Calculated properties

Q: What does DFT-PBEsol give for InSbTe₂ in #123?
A: The volume is 30.0 Å³ per atom.

Q: What does DFT-PBEsol give for NaBrCl₂ in #166?
A: The density is 2.815 g/cm³, the mean distance to the nearest neighbour is 2.599 Å, the lattice constant a is 5.546 Å and the mean distance from the Na site to its 8 nearest neighbours is 3.273 Å.

Q: What does DFT-PBEsol give for Fe₂As₂O₇ in #12 (on the lattice of Fe2P2O7) (remark: doubtful)?
A: The mean distance to the nearest neighbour is 1.748 Å and the mean distance from the As site to its 4 nearest neighbours is 1.701 Å.

Task: estimate the DFT-PBEsol result for BeCdO₂ in #122 (at 4.5 GPa).
Answer: volume 10.1 Å³ per atom

Q: What does HSE03 give for LiNbOsPb in F-43m?
A: The volume is 16.3 Å³ per atom.

Q: What does OFR2 give for GaInNAs in #31?
A: The calculated band gap is 0.00 eV.

Task: estimate the DFT-r2SCAN result for Ag2InF5 in Immm.
Answer: density 5.949 g/cm³, mean distance to the nearest neighbour 2.168 Å, lattice constant a 4.132 Å, lattice constant b 5.647 Å, lattice constant c 10.18 Å and mean distance from the In site to its 6 nearest neighbours 2.064 Å

Task: estimate the DFT-r2SCAN result for ordered GaP₀.₅As₀.₅ in #31.
Answer: lowest optical phonon at the zone centre (negative if imaginary) 79.03 cm⁻¹, mean lattice thermal conductivity at 300 K 38.99 W/(m K) and mean lattice thermal conductivity at 300 K with a single isotope of each element 40.07 W/(m K)
When GaP0.5As0.5 (alloy, F-43m) is measured, the thermal conductivity is 0.14 W/(cm K) (polycrystal, 273 K, Te-, Se- or Si-doped, n = 2-4e18 cm-3).

Q: What does rev-vdW-DF2 give for Hf2TaWSi2 in P-4m2 (remark: doubtful: the cell and its end members may not have kept one structure)?
A: The energy of mixing from HfTaSi and HfWSi in the P4/nmm structure is -31.38 meV/atom.

Task: estimate the DFT-HSE06 result for ordered In₀.₅Ga₀.₅S in #11 (+1.6% biaxial strain in the (010) plane).
Answer: lattice constant a 7.040 Å, lattice constant b 3.716 Å, lattice constant c 9.741 Å, density 3.439 g/cm³, mean distance to the nearest neighbour 2.377 Å and shortest distance from Ga to its first shell of neighbours 2.195 Å

Q: What does DFT-r2SCAN give for Hf2MoPd in P4/mmm?
A: The density is 12.86 g/cm³, the mean distance to the nearest neighbour is 2.847 Å, the lattice constant a is 3.326 Å, the lattice constant c is 6.530 Å and the mean distance from the Pd site to its 14 nearest neighbours is 3.072 Å.

Task: estimate the mTASK result for O in #136 (at 3 GPa).
Answer: largest spin moment on one atom 0.848 μB

Task: estimate the DFT-PBEsol result for ordered Zr₀.₅Hf₁.₅AlC in #156.
Answer: volume 16.5 Å³ per atom

Q: What does WC give for TiSi₂C₃ in #156 (-3% uniaxial strain along [0001], other dimensions held)?
A: The calculated band gap is 1.20 eV.

Q: What does MACE-MPA-0 (machine-learned potential) give for Hf2MoC3 in C2/m?
A: The volume is 11.8 Å³ per atom.

Q: What does HISS give for TiN in P-6m2?
A: The density of states within about 0.2 eV of the Fermi level is 0.068 states/eV per atom, the spin polarisation near the Fermi level is -26.36 % and the largest spin moment on one atom is 0.688 μB.

Task: estimate the r2SCAN+D3(BJ) result for VSeCl in #12 (remark: doubtful: it relaxed to a cell whose proportions differ from the given one's by over 8%).
Answer: net magnetic moment 0.67 μB per atom

Q: What does GAM give for CoNiCu in #44 (remark: doubtful: it includes the strain energy of another functional's geometry)?
A: The formation energy is 0.12 eV per atom.

Q: What does MS0 give for Ta₂RuAl in #71?
A: The volume is 15.7 Å³ per atom.

Task: estimate the r2SCAN+SOC result for HgTl₂PbBr₄ in #12.
Answer: volume 34.2 Å³ per atom

Task: estimate the DFT-PBEsol result for MgPbCdO2ICl in Cm.
Answer: formation energy -1.41 eV per atom

Q: What does DFT-r2SCAN give for La₃CuSnSe₇ in #173 (-4.5% uniaxial strain along [11-20])?
A: The calculated band gap is 1.40 eV.

Task: estimate the HLE17 result for Ag₂SnSb₂ in #166.
Answer: calculated band gap 0.00 eV

Q: What does DFT-PBEsol give for SrPdSb in #187 (+1% uniaxial strain along [1-100]) (remark: without LO-TO splitting)?
A: The highest zone-center phonon frequency is 195 cm⁻¹.